Computed values

bare tetragonal SrTiO3(001), TiO2-ended, ordered monolayer of the phosphonic acid C12H27O3P (R-PO(OH)2 → RPO3H* + H*, R = dodecyl, H* on a surface anion), surface density 3.3 molecules per nm², 1 in each cell
functional: r2SCAN+rVV10 on rev-vdW-DF2 geometries
remark: this kind of calculation missed its lab check; such changes were mostly too negative
change in work function after coating, taken as the vacuum-level step with band bending neglected: -0.83 eV